{"compound": "Hf4Zr2Ni3Pt3Ge6", "space_group": "Pmm2", "method": "PBE0", "remark": "doubtful: it includes the strain energy of another functional's geometry", "energy of mixing from Zr2NiPtGe2 and Hf2NiPtGe2 in the P-4m2 structure [meV/atom]": -1.981}